Calculated properties

Crystal	Symmetry	System	Theory	Remark	Result
hydroxylated HfO2 (monoclinic) (-111), 2.3 terminal + 2.3 bridging OH/nm^2	-	reaction O-Si(OEt)3* + H2O → O-Si(OH)(OEt)2* + EtOH (co-reactant's ligand exchange; following O-H* + Si(OEt)4 → O-Si(OEt)3* + EtOH; the grafted Si is bonded to two O of the surface), A = 1.31 nm² per surface cell	HSE06-D3(BJ)//r²SCAN+rVV10	not checked against measurements; other bonds change too	overall reaction energy, from separated reactants to separated products 0.34 eV; E(adsorbed products) − E(separated reactants), before desorption 0.02 eV; ΔE_des of the gaseous product 0.32 eV
α-cristobalite SiO2(101) with a single-silanol surface concentration of 4.9 × 10¹⁴ cm⁻²	-	reaction O-H* + Si(OMe)4 + H2O → O-Si(OMe)3* + MeOH + H2O (first ligand exchange), in-plane supercell area of 1.63 nm²	r²SCAN+rVV10	this method missed its lab check on barriers; the saddle covers only part of the step	energy barrier relative to the adsorbed reactants 1.16 eV; ΔETS (vs. separated reactants) -0.76 eV; reverse barrier from the adsorbed products 1.09 eV
gaseous Ga(NMe2)2	-	name: bis(dimethylamido)gallium	G0W0@ωB97X-D3(BJ)//ωB97X-D3(BJ)	not checked against measurements	ionisation energy of occupied level 1, counted from the highest, degenerate levels grouped 7.4 eV; ionisation energy of occupied level 2, counted from the highest, degenerate levels grouped 8.0 eV; ionisation energy of occupied level 3, counted from the highest, degenerate levels grouped 8.4 eV; ionisation energy of occupied level 4, counted from the highest, degenerate levels grouped 8.7 eV; ionisation energy of occupied level 5, counted from the highest, degenerate levels grouped 11.0 eV; ionisation energy of occupied level 6, counted from the highest, degenerate levels grouped 11.3 eV
gallium mononitride	-	Ni_Ga, q = -1, S = 2/2, without phonon–carrier scattering, orientational average	HSE06 (partly with r²SCAN force constants) + T-matrix and Boltzmann transport	the same calculation in r2SCAN missed its lab check on dopants that give free carriers; the defect's scattering is probably a little low; leaves out scattering by the defect's spin or reorientation; from a small supercell, whose images affect the defect strongly	lattice thermal conductivity κL (300 K, 1e17 defects/cm³) 238 W/(m·K); lattice thermal conductivity at 300 K for a defect concentration of 1 × 10¹⁸ cm⁻³ 235 W/(m·K); lattice thermal conductivity at 300 K for a defect concentration of 1 × 10¹⁹ cm⁻³ 212 W/(m·K); lattice thermal conductivity κL (300 K, 1e20 defects/cm³) 130 W/(m·K); phononic thermal conductivity at 300 K with 1 × 10²¹ defects per cubic centimetre 45.0 W/(m·K)
clean Ge(001)-2x1	-	reaction SiHCl3(g) → SiCl3* + H* (dissociative adsorption; SiCl3 goes to the Sn atom and H to the Ge atom) at neighbouring atoms of two dimers in one row (bare Ge and bare Sn), A = 2.56 nm² per surface cell	r²SCAN+rVV10	not checked against measurements	ΔE_ads before reaction (negative if bound) -0.41 eV; E(product) − E(separated reactants) -1.10 eV
zinc-blende InP	F-43m	Be on In's site next to Se on P's site, in its lowest form at each charge	HSE06	-	lowest principal value of the force dipole tensor at defect charge q = 0 (positive when it dilates the crystal) -8.1 eV; intermediate eigenvalue of the elastic dipole tensor in charge state 0 (positive for lattice expansion) -8.1 eV; highest principal component of the elastic dipole tensor, P_max (charge state 0, positive for expansion of the host) -6.6 eV
hexagonal molybdenum monophosphide	P-6m2, No. 187	vacancy-assisted calcium migration, Mo-site substitutional–vacancy pair, vacancy also on the Mo site	r2SCAN	not checked against measurements; a structure wasn't relaxed in its final electronic state; activation energies built on it missed their lab check	Em in the (001) plane 4.01 eV; upper bound on the barrier to 3D long-range migration, Em 5.43 eV; maximum saddle-point energy of the dopant-moving jumps, with the lowest dopant–vacancy pair as zero 1.33 eV
initially clean Ir(100) after adsorption of 13.6 Br atoms per nm²	-	removal of one surface atom as IrBr(g), surface area of 1.18 nm² per cell	rev-vdW-DF2//r²SCAN+rVV10	not checked against measurements; a rebuilt layer, which a real surface needn't reach; an upper bound	energy cost of removal at the easiest site found, with any ligands abstracted from the surface 5.73 eV
cubic boron nitride	-	Mn_B, M_tot = 2 μ_B at q = +2, M_tot = 1 μ_B at q = +1	HISS	such barriers missed their lab check, and real ones can be far lower	classical thermal barrier for hole capture from the 1D configuration-coordinate model, starting charge state +1 0.00 eV; ΔEb for h⁺ capture (Marcus), initial charge state +1 0.00 eV
subsurface interstitial O under the stepped Ru(10-15) surface	-	the most weakly bound atom of an adsorbed layer of 14.8 O atoms/nm² (15 per cell), with the others left on the surface, most stable site up to 2.15 Å deep	rev-vdW-DF2	-	vibrational wavenumber of O in the frozen host (lowest of its three modes) 442 cm^-1; O vib. freq. (fixed host, 2nd highest of 3 modes) 485 cm^-1; highest of the three O normal-mode frequencies in a rigid host 601 cm^-1
NO adsorbed on fluorinated rutile SnO2(110), with 4.7 terminal F and 4.7 bridging F per nm²	-	coverage 0.78 per nm², intact	rev-vdW-DF2//r²SCAN+rVV10	not checked against measurements; the gap nearly closes, so it's sensitive to the cell and method; depends on the slab's thickness	ΔE_ads (negative means binding) -0.94 eV
elemental silicon	-	Te_Si–Te_Si, charge +1, spin 1/2, about C3v symmetry, nucleus: Te with 3 Si at 2.56 to 2.57 Å, part of the defect, 2.56 Å from the atom with the most spin	HSE06	probably depends on the cell's size; the isotropic part lacks core polarization; in a test radical the isotropic part was over 25% off the all-electron value	smallest-magnitude eigenvalue of the ¹²⁵Te hyperfine tensor A -1886 MHz; tellurium-125 hyperfine principal value, middle by magnitude -1886 MHz; ¹²⁵Te Azz (principal hyperfine value of largest magnitude) -2028 MHz
amorphous In-Ga oxide (In:Ga = 1:2)	-	O atom (bonded to 2 In and 1 Ga at 1.89 to 2.02 Å), defect-free, quenched sample 5	HSE06 on r²SCAN geometries	such values missed their lab check; a learned potential made the glass	nuclear quadrupole coupling constant C_Q of ¹⁷O 6.33 MHz
a bilayer of SnSSe (Se-Sn-S from the bottom) on SnS2 in AbC AcB stacking	-	sites lettered from the bottom, anions in capitals, strained to a common lattice	r²SCAN+rVV10	not checked against measurements	E_VBM(Γ) − E_vac (top side) -6.544 eV; share of the VBM partial charge density in layer 1 from the bottom 0.00 %; share of the VBM partial charge density in layer 2 from the bottom 100 %; CBM at M vs. vacuum (top surface) -5.518 eV; layer-projected weight of the conduction band minimum (CBM) on layer 1 from the bottom 73 %; layer-projected weight of the conduction band minimum (CBM) on layer 2 from the bottom 27 %
4H-carborundum	-	Va_C–H_i, at a cubic (k) C lattice site, total spin moment 0 μB in the +1 charge state and 1 μB in the 0 charge state	HISS	such values missed their lab check	E_rel (q = +1, from the q = 0 geometry) 0.50 eV; SHR in charge state +1, from the geometry of charge state 0 9.0; accepting-mode phonon energy ħΩ for charge state +1, along the +1/0 configuration coordinate 49 meV; E_rel (q = 0, from the q = +1 geometry) 0.48 eV; SHR in charge state 0, from the geometry of charge state +1 9.2; accepting-mode phonon energy ħΩ for charge state 0, along the +1/0 configuration coordinate 46 meV
a-InGaO (In:Ga = 2:1)	-	Ga atom (bonded to 5 O; 3.27 Å from the defect) at interstitial H (charge -1; as a hydroxyl; nearest metals Ga at 2.3 Å, Ga at 2.4 Å, In at 2.6 Å, In at 2.8 Å and Ga at 3.0 Å)	HSE06 on r²SCAN geometries	such values missed their lab check; a learned potential made the glass; it may ionize in a larger cell; metals trap two of the electrons, and in HSE06 such forms are almost never as stable as charge +1; includes a lasting rearrangement of the glass; the sign means little, as η is near 1	⁷¹Ga C_Q 8.2 MHz